- Zr3Ag3In2 (space group No. 25), Zn_In (site 2 of 2), 1 of 8 replaced: r2SCAN density of states within about 0.4 eV of the Fermi level 0.770 states/eV per atom
- famatinite (Cu3SbS4), Ge_Sb, 1 of 4 replaced: PBEsol density of states within about 0.4 eV of the Fermi level 0.329 states/eV per atom
- CsCl-type RuSi (space group Pm-3m), P substituting for Si, 1 in 16: rSCAN density of states within about 0.4 eV of the Fermi level 0.168 states/eV per atom
- W2SeTe3 (space group Pm), neutral Se vacancy (site 1 of 2), 24-atom cell: PBE+D3(BJ) density of states within about 0.4 eV of the Fermi level 0.368 states/eV per atom
- ZrWN2 (space group No. 187): r2SCAN density of states within about 0.4 eV of the Fermi level 0.356 states/eV per atom
- K2Pb3P (space group No. 166): r2SCAN+rVV10 (remark: doubtful) density of states within about 0.4 eV of the Fermi level 0.395 states/eV per atom
- CuRh2Se4 (space group No. 141), Se_i^×, supercell of 28 atoms: PBEsol density of states within about 0.4 eV of the Fermi level 0.418 states/eV per atom
- TiNb2MoN4 (space group P-6m2), Sb substituting for Mo, 1 in 4: r2SCAN+rVV10 density of states within about 0.4 eV of the Fermi level 0.471 states/eV per atom
- NbW3Se8 (space group No. 25), V_Se^× (site 2 of 4), supercell of 24 atoms: GFN1-xTB (tight binding) density of states within about 0.4 eV of the Fermi level 0.200 states/eV per atom
- Nb6PbSn (space group Pm-3), Mg substituting for Sn, 1 in 4: optB88-vdW (remark: doubtful: the average over energy may be far from the value at the Fermi level itself, and can even change the other way) density of states within about 0.4 eV of the Fermi level 1.137 states/eV per atom
- ordered In0.5Ga0.5As0.5Sb0.5 (space group No. 156), Al_In (next to 1 As and 3 Sb), 1 of 8 replaced: PBE density of states within about 0.4 eV of the Fermi level 0.070 states/eV per atom
- LiScTaS4 (space group P2/m), Cl substituting for S (5-fold site), 6.25% Cl: PBEsol density of states within about 0.4 eV of the Fermi level 0.251 states/eV per atom
- niobium disilicide (space group No. 153), V_Nb^×, supercell of 27 atoms: r2SCAN density of states within about 0.4 eV of the Fermi level 0.306 states/eV per atom
- LiTi2O4 spinel: AM05 density of states within about 0.4 eV of the Fermi level 0.335 states/eV per atom
- W2S3O3 (space group No. 69): PBEsol density of states within about 0.4 eV of the Fermi level 0.313 states/eV per atom
- Ru5Ir (space group No. 155), Cu_Ir, 1 of 4 replaced: PBEsol density of states within about 0.4 eV of the Fermi level 0.857 states/eV per atom
- C14 ZrAl2 (space group P63/mmc): PBEsol density of states within about 0.4 eV of the Fermi level 0.381 states/eV per atom
- manganese diboride (space group No. 191): PBE (remark: not the ground state) density of states within about 0.4 eV of the Fermi level 0.370 states/eV per atom, spin polarisation near the Fermi level 0.22 %, largest spin moment on one atom 1.816 μB [measured: ordered moment = 2.6 μB (for Mn, 77 K)]
- ZrWAl6 (space group No. 12), Sn_Al (next to 8 Al, 2 W and 2 Zr), 5.56% Sn-doped, +1% (001) epitaxial strain ({101} in tetragonal indexing): LDA density of states within about 0.4 eV of the Fermi level 0.304 states/eV per atom
- 6R-tantalum disulphide, V_S^× (site 3 of 4), supercell of 24 atoms: r2SCAN density of states within about 0.4 eV of the Fermi level 0.508 states/eV per atom
- VMoS2Se2 (space group P3m1), P substituting for S (next to 3 Mo), 1 in 8: PBE+D3(BJ) density of states within about 0.4 eV of the Fermi level 0.393 states/eV per atom, spin polarisation near the Fermi level -20.16 %, net spin moment of the cell 3.183 μB, largest spin moment on one atom 0.733 μB
- TiNb7N8 (space group No. 25), Ta_Nb (site 5 of 5), x_Ta = 14.3%: SCAN density of states within about 0.4 eV of the Fermi level 0.262 states/eV per atom
- α-molybdenum diboride, O_B, 1 of 16 replaced: LDA density of states within about 0.4 eV of the Fermi level 0.462 states/eV per atom
- ordered Sn0.25Si0.25Ge0.5 (space group No. 156), As_Ge (next to 1 Ge and 3 Sn), 5.56% As-doped, under +2% (0001) epitaxial strain: PBE density of states within about 0.4 eV of the Fermi level 0.142 states/eV per atom
- RuNi (space group R-3m), neutral Ni-on-Ru antisite, 32-atom cell: LDA density of states within about 0.4 eV of the Fermi level 1.395 states/eV per atom
- Mo6C5 (space group C2/m): PBEsol density of states within about 0.4 eV of the Fermi level 0.578 states/eV per atom, shear modulus (Hill average) 127.5 GPa, Young's modulus (Hill average) 320.9 GPa, Poisson's ratio (Hill average) 0.258, longitudinal speed of sound in a polycrystal 6.709 km/s, transverse speed of sound in a polycrystal 3.830 km/s
- Hf3CN2 (space group No. 10), S_N (site 2 of 3), 1 of 8 replaced: PBEsol density of states within about 0.4 eV of the Fermi level 0.267 states/eV per atom
- Pd3In2PCl (space group No. 160), In_Cl^×, supercell of 28 atoms: PBEsol density of states within about 0.4 eV of the Fermi level 0.392 states/eV per atom
- ordered Zr0.5Ti0.5N (space group No. 65), Sn_Ti (site 2 of 2), x_Sn = 12.5%: PBEsol density of states within about 0.4 eV of the Fermi level 0.386 states/eV per atom
- ordered Sr0.5Ca0.5CuO2 (space group No. 123): PBE+D3(BJ) density of states within about 0.4 eV of the Fermi level 0.174 states/eV per atom
- Si4CGe3 (space group No. 38): r2SCAN density of states within about 0.4 eV of the Fermi level 0.110 states/eV per atom
- CoNi2Si6 (space group No. 164): r2SCAN density of states within about 0.4 eV of the Fermi level 0.170 states/eV per atom